compound  space group  functional  remark  calculated energy gap [eV]
CsRbAs₂H₂  Cm, #8  DFT-PBEsol  doubtful: it relaxed to a cell whose proportions differ from the given one's by over 8%  0.29
CsKNa₂Se₂  P4mm, #99  MS0  -  2.67